First-principles data

Within r²SCAN, Mn2Co3Ga (space group P-3m1) is found to have a maximum on-site magnetic moment of 3.28 Bohr magnetons, a μ_0M_s of 0.00 T, a magnitude of the spin polarisation of the Fermi-level density of states of 0.0 % and an energy gain of the FM state over the most stable alternative spin configuration of -6 meV per magnetic atom.